Calculated properties

Crystal; Symmetry; System; Theory; Remark; Result
H-terminated Ge(100)-(2×1) (one H per dimer atom); -; "etch step (*Ge)GeCl3 → *GeCl + GeCl2(g) (GeCl2 leaving; once the site has reacted with 2 HCl), simulation box with 1.28 nm² in-plane area"; r²SCAN+rVV10; "its k-points omit Γ, so the gap may be too wide; may include the relief of strain in an etched pit"; "top of the slab's occupied states relative to vacuum at the end of the step, with any evolved gas removed -5.13 eV; vacuum-referenced energy of the slab's lowest unoccupied state after reaction and desorption of any volatile product -3.63 eV"
a-In-Ga-O (cation ratio In:Ga = 2:1); -; "O atom (bonded to 1 In and 2 Ga; 2.99 Å from the defect) at an O vacancy (charge +2; the missing O was bonded to 2 In and 2 Ga; nearest metals In at 2.1 Å, Ga at 2.2 Å, In at 2.2 Å, Ga at 2.5 Å and Ga at 3.7 Å)"; LAK on r²SCAN geometries; "such values missed their lab check; a learned potential made the glass"; ¹⁷O quadrupole coupling C_Q (eQV_zz/h) 3.77 MHz
α-quartz SiO2; P3221; Ga on Si's site next to interstitial Li, charge +1, spin 1/2, about C1 symmetry, nucleus: Si with 4 O at 1.59 to 1.70 Å, 1.7 Å from the atom with the most spin; HSE06; "HSE06, which gave the structure, may spread the hole too far; the isotropic part lacks core polarization"; "isotropic HFCC of ²⁹Si 30.8 MHz; ²⁹Si dipolar hyperfine coupling T (A∥ = a_iso + 2T) 0.68 MHz"
single Sb adatom at a close-packed step of Al(100); -; -; r²SCAN+rVV10; this method missed its lab check on barriers; "hop barrier on the terrace at the top of the step 0.730 eV; step-edge diffusion barrier (hopping along the step's foot) 0.424 eV; energy barrier for an adatom at the upper step edge to hop down to the lower terrace 0.938 eV; step-edge (Ehrlich–Schwoebel) barrier for interlayer hopping, descent saddle minus terrace saddle 0.216 eV; activation energy for step descent via the exchange mechanism, starting at the upper edge 1.156 eV; Ehrlich-Schwoebel (ES) barrier, exchange mechanism, as descent saddle minus terrace saddle 0.434 eV"
cluster of 4 Nb atoms on Rh(111); -; no reaction with the surface; r²SCAN+rVV10; "this method missed its lab check; the slab's magnetism may be an artefact"; relative energy of the upright or heaped isomer with respect to the flat-lying isomer 1.45 eV
amorphous phase of In-Ga-Zn-O with 1:3:2 cation stoichiometry; -; "O atom (bonded to 3 Ga; 3.63 Å from the defect) at interstitial H (charge -1; as a hydroxyl; nearest metals Zn at 2.4 Å, Ga at 2.4 Å, In at 2.7 Å, Zn at 2.8 Å and Zn at 2.8 Å)"; LAK on r²SCAN geometries; "such values missed their lab check; a learned potential made the glass; metals trap two of the electrons, and in HSE06 such forms are almost never as stable as charge +1"; ¹⁷O quadrupole coupling C_Q (eQV_zz/h) 4.54 MHz
cubic ordered ZnSe₀.₂₅S₀.₇₅; P4̄3m; Ge dopant on a Se site (GeSe), alloy with ordered site occupancies; r2SCAN; "the spin is unsure; this charge state isn't settled"; "Ge local moment for q = +1 (PAW sphere) 0.83 μB; Ge local moment for q = 0 (PAW sphere) 0.54 μB; Ge local moment for q = -1 (PAW sphere) 0.26 μB"
reaction AlH3(N(CH3)3)* → AlH2(N(CH3)3)* + H* on Al-terminated Al3Ta(110) precovered with 3.6 N(CH3)2 per nm²; -; slab area 1.4 × 10⁻¹⁴ cm² per cell; optB88-vdW//rev-vdW-DF2; "the same calculation in rev-vdW-DF2 missed its lab check on clean surfaces' barriers; the layer rearranges into a higher form than its reference, and a lower one may exist; only an estimate, as no saddle converged; it binds differently on the clean surface; the clean surface's value is doubtful"; TS energy shift, covered minus clean surface, gas-referenced 0.75 eV
β-Ga2O3; C2/m; Al on Ga's site next to Li on Ga's site, charge +1, spin 3/2, on the Ga site with 4 O at a mean 1.84 Å and the Ga site with 6 O at a mean 2.00 Å, about C1 symmetry, nucleus: Ga with 4 O at 1.82 to 1.89 Å, 3.64 Å from the atom with the most spin; PBEsol on HSE06 geometries; "the ground state is unsure; the isotropic part lacks core polarization"; "⁶⁹Ga isotropic hyperfine coupling -24.3 MHz; Ga-69 dipolar hyperfine constant A_dip (A∥ = A_iso + 2A_dip) 0.46 MHz"
breaking of the Si-O bond in a cluster model of SiO₂, Si(OSiH₃)(OH)₂-OSiH₃, on reaction with OH⁻ in the aqueous phase; -; 1 M etchant, 2 more waters treated explicitly, associative channel; ωB97M-V/C-PCM//B3LYP-D4; this method missed its lab check; "free energy of activation ΔG_act (25 °C, max. rise from reactants or any prior minimum) 50.1 kJ/mol; log10 of the Eyring rate constant per bond (s⁻¹) at 25 °C and 1 M etchant 4.0"
periclase (MgO); -; Ni dopant on a Mg site (NiMg), charge -1, spin 1/2, about D2h symmetry, nucleus: O with 5 Mg at 1.99 to 2.09 Å and 1 Ni at 2.23 Å, 2.23 Å from the atom with the most spin, mean of 2 alike; HSE06; -; "isotropic hyperfine parameter a for ¹⁷O -10.0 MHz; uniaxial hyperfine constant b of the oxygen-17 nucleus (A∥ = a + 2b) -2.55 MHz; electric quadrupole interaction constant eQV_zz/h of O-17 -0.24 MHz; quadrupole asymmetry parameter 0.29; N↑ − N↓ in the atom's Voronoi cell 0.007 electrons; s contribution to the site's PAW-sphere spin magnetisation 0.001 electrons"
gaseous SiEt2; -; name: diethylsilicon; G0W0@ωB97X-D3(BJ)//ωB97X-D3(BJ); -; "IE of occupied level 1, numbered from the top with degenerate levels merged 8.2 eV; IE of occupied level 2, numbered from the top with degenerate levels merged 10.3 eV; IE of occupied level 3, numbered from the top with degenerate levels merged 12.4 eV; IE of occupied level 4, numbered from the top with degenerate levels merged 12.8 eV; IE of occupied level 5, numbered from the top with degenerate levels merged 13.1 eV; IE of occupied level 6, numbered from the top with degenerate levels merged 13.8 eV"
Mg diffusion along the coincidence interface of Cu(111) with Ti(0001); -; matched at 4:3 surface cells, rotated by 30°, Ti strained by -0.6% and -0.6%; RPBE; "the same calculation in r2SCAN missed its lab check; an idealized interface"; "energy difference between substitutional Mg and the most stable state of Mg there 0.00 eV; energy of the Mg–vacancy complex on Cu sites above the most stable Mg configuration there 0.55 eV; interstitial or interstitialcy Mg defect energy, with the most stable Mg state there as zero 0.69 eV"
hexagonal OsHfP; P6̄2m; -; r2SCAN; "not checked against measurements; the lattice has imaginary phonons at 295 K in one or more functionals"; "S_F,open/S_F,total 91 %; closed electron pocket share of the Fermi surface area 8 %; closed hole pocket share of the Fermi surface area 1 %"
β-Si3N4(0001) with 6.0 NH2 and 6.0 NH per nm²; -; gain peak (mostly the twist of NH2 bonded to two Si) in the infrared difference spectrum (after less before, reacting groups only, field normal to the surface, 20 cm-1 line width) of the step N-H* + MoF6 → N-MoF5* + HF, 1.5 nm² cell; r²SCAN+rVV10; "such values missed their lab check in r2SCAN+rVV10; other bonds also changed, which the equation doesn't show; the product may have lower forms"; harmonic vibrational frequency 1154 1/cm
HfZrO4; Pc; C on O's site next to Sc on Hf's site, polar orthorhombic phase, Hf and Zr in alternate (001) planes, charge +1, at a 3-fold site of O, C1 symmetry; PBEsol at r²SCAN's lattice; "the structure may be metastable in r2SCAN; the ground state's spin is unsure"; smallest bond length r(C–O) at the defect centre (96-site cell, one-point Brillouin-zone sampling) 1.423 Å